DFT results

Task: estimate the r²SCAN+rVV10 result for the V(Si)^× defect in CdAg2SiSe4 (I-42m) (Si-rich chemical potentials) (remark: ends as Se on Si's site beside a vacancy of Se).
Answer: formation energy 3.7 eV

Q: What does DFT-r2SCAN give for the V(Zn)^× defect in BaZn2 intermetallic (C2/c) (Zn-rich chemical potentials)?
A: The formation energy is 0.6 eV.

Task: estimate the DFT-r2SCAN result for a neutral Sc vacancy in Ca2BiScO6 (P21/c) (Sc-rich).
Answer: formation energy 13.8 eV

Q: What does DFT-r2SCAN give for the V(N)^× defect in Ta4C3N (Pm-3m) (N-rich chemical potentials)?
A: The formation energy is 1.6 eV.

Q: What does DFT-r2SCAN give for the V(Ca)^× defect in calcium aluminum oxide Ca6Al7O16 (I-43d) (Ca-rich chemical potentials)?
A: The formation energy is 1.7 eV.

Q: What does DFT-r2SCAN give for the V(S)^× defect in chromium niobium sulfide CrNb4S8 (P63/mmc) (4f (1/3, 2/3, z) with z = 0.12, S-rich chemical potentials)?
A: The formation energy is 3.4 eV.

Q: What does DFT-r2SCAN give for the V(Ta)^× defect in TaPt9In2 intermetallic (P4/mmm) (Ta-rich chemical potentials)?
A: The formation energy is 3.9 eV.

Task: estimate the DFT-r2SCAN result for the V(Sc)^× defect in yttrium scandium oxide YScO3 (P63cm) (Sc-rich chemical potentials).
Answer: formation energy 13.1 eV

Q: What does DFT-r2SCAN give for the V(Ni)^× defect in tungsten nickel phosphide WNiP2 (P63/mmc) (Ni-rich chemical potentials)?
A: The formation energy is 1.0 eV.

Q: What does DFT-r2SCAN give for the V(Ni)^× defect in ZrNi4Sn intermetallic (F-43m) (Ni-rich chemical potentials)?
A: The formation energy is 1.6 eV.

Task: estimate the DFT-r2SCAN result for a neutral O vacancy in Y3GaO6 (Cmc21) (site 4a at 0 0.46 0.72, O-rich).
Answer: formation energy 5.1 eV

Task: estimate the DFT-r2SCAN result for a neutral P vacancy in Cd2SnGeP4 (I-4) (P-rich).
Answer: formation energy 1.9 eV

Task: estimate the DFT-r2SCAN result for the V(Ga)^× defect in titanium gallium carbide Ti10Ga6C (P-31m) (Ga-rich chemical potentials).
Answer: formation energy 3.1 eV

Q: What does DFT-r2SCAN give for the V(O)^× defect in Ag3NSeO3 (R3c) (O-rich chemical potentials)?
A: The formation energy is 1.0 eV.

Q: What does DFT-r2SCAN give for the Va(V)^× defect in V7Al45 intermetallic (C2/m) (V-rich chemical potentials, position 8j, (x, y, z) = (0.09, 0.33, 0.42))?
A: The formation energy is 1.9 eV.

Task: estimate the DFT-r2SCAN result for the Va(Ca)^× defect in calcium vanadium oxide Ca5V3O13 (P63/m) (4f (1/3, 2/3, z) with z = 0.0, Ca-rich chemical potentials).
Answer: formation energy 10.7 eV

Task: estimate the DFT-r2SCAN result for the V(Gd)^× defect in weberite-type NbGd3O7 (C2221) (8c site (0.23, 0.27, 0.76), under Gd-rich conditions).
Answer: formation energy 11.8 eV

Q: What does DFT-r2SCAN give for the V(Ga)^× defect in gallium aluminum phosphide GaAl2P3 (Cc) (Ga-rich chemical potentials)?
A: The formation energy is 5.0 eV.

Q: What does DFT-r2SCAN give for the V(P)^× defect in Fe4MnB2P (I4/mcm) (P-rich chemical potentials)?
A: The formation energy is 2.5 eV.

Q: What does DFT-r2SCAN give for the V(Ga)^× defect in Sc3Mn2Ga9 intermetallic (Immm) (Wyckoff position 8l (0, 0.29, 0.14), in the Ga-rich limit)?
A: The formation energy is 1.0 eV.

Q: What does DFT-r2SCAN give for the V(Zn)^× defect in Zn3P2S8 (P-4n2) (Wyckoff position 4h (0, 0.5, 0.02), in the Zn-rich limit)?
A: The formation energy is 3.4 eV.

Task: estimate the DFT-r2SCAN result for the V(Mn)^× defect in HfMn6Sn6 intermetallic (P6/mmm) (Mn-rich chemical potentials).
Answer: formation energy 0.5 eV

Q: What does DFT-r2SCAN give for the V(Sr)^× defect in lithium strontium iridium oxide LiSr3IrO6 (C2/c) (Wyckoff position 4e at (0, 0.39, 0.25), Sr-rich limit)?
A: The formation energy is 6.2 eV.

Task: estimate the DFT-r2SCAN result for a neutral Cu vacancy in Cu2SiS3 (Cmc21) (Cu-rich).
Answer: formation energy 0.4 eV